Task: estimate the DFT-PBEsol result for a (110) slab of CoAu (P4/mmm) (9.8 Å film).
Answer: net magnetization 0.9 μB per atom

Q: What does DFT-PBEsol give for the (001) surface of Ni (Fm-3m) (3.5 Å film)?
A: The net magnetization is 0.7 μB per atom.